First-principles data

cubic MgMo$_{2}$O$_{4}$ (Fd$\bar{3}$m) / r²SCAN+U / net moment: 0.0 μB/atom